DFT results

- argutite (germanium dioxide), silicon-on-germanium substitution paired with a gallium-on-germanium substitution (Si_Ge–Ga_Ge), charge +1, spin 1, about Cs symmetry, nucleus: Ge with 6 O at 1.82 to 1.98 Å, 1.98 Å from the atom with the most spin: PBEsol on HSE06 geometries (remark: not a gapped ground state in this method) e²qQ/h of ⁷³Ge 15.8 MHz, N↑ − N↓ in the atom's Voronoi cell -0.006 electrons